DFT results

formula; symmetry; theory; 400–700 nm absorption cross section per volume of a sphere in water in the small-particle limit [μm²/μm³]; 700–1350 nm absorption cross section per volume of a sphere in water in the small-particle limit [μm²/μm³]
Y6Zn23C; Fm-3m; DFT-r2SCAN; 12; 4.1
Mg14HfAl; Amm2; DFT-r2SCAN; 9.6; 2.2
AgBi4Te7; P-3m1; r2SCAN+rVV10; 6.6; 1.5
RhIr2Zn3Ga3; P-62m; DFT-r2SCAN; 18; 4.5
La2InBi; Cmcm; r2SCAN+rVV10; 15; 5.0
SrRh2IrGa4; R-3m; DFT-r2SCAN; 19; 6.0
Y2PdAl3; P63/mmc; DFT-r2SCAN; 19; 6.8
AgSeF6; Fm-3m; DFT-r2SCAN; 17; 22
YNiRh2; R-3m; DFT-r2SCAN; 13; 3.1
YScMo2; P4mm; DFT-r2SCAN; 13; 4.5
MgTiPt14; P4/mmm; DFT-r2SCAN; 11; 2.8
LaNi4Zn; P-6m2; DFT-r2SCAN; 17; 4.1
P2H4I3; C2/c; r2SCAN+rVV10; 20; 0.53
ZrPd6Pt; P4/mmm; DFT-r2SCAN; 11; 4.8
MgIr2O6; P4_2/mnm; DFT-r2SCAN; 24; 12
ZrAsS; Immm; DFT-r2SCAN; 9.1; 4.5
In2GaSn2; C2/m; DFT-r2SCAN; 3.5; 1.0
ordered CaMg0.5Zn0.5; Cmcm; DFT-r2SCAN; 40; 3.9
Sc2PtGa; P2_1/m; DFT-r2SCAN; 19; 4.5
ordered Ba0.5Sr0.5In2; Imm2; DFT-r2SCAN; 12; 3.7
W; Pm-3n; DFT-r2SCAN; 9.9; 3.0
TiFeRuIr; F-43m; DFT-r2SCAN; 6.9; 2.9
SrLaAgGe; F-43m; DFT-r2SCAN; 18; 5.9
LaMnPt2; R-3m; DFT-r2SCAN; 14; 5.6
La2Sn3; P4/mbm; DFT-r2SCAN; 14; 5.7
Sc2ZrCo; P4/mmm; DFT-r2SCAN; 15; 5.6
BaAuSb; P6_3/mmc; r2SCAN+rVV10; 15; 2.1
Ba3SrZn4; P4/mmm; DFT-r2SCAN; 39; 7.6
Y2PtGa8; P4/mmm; DFT-r2SCAN; 12; 4.0
LaCoGaN; P4/nmm; DFT-r2SCAN; 23; 6.2
MnRh4Al3; I4/mmm; DFT-r2SCAN; 15; 5.7
Ta2Mn3Co; R-3m; DFT-r2SCAN; 11; 3.1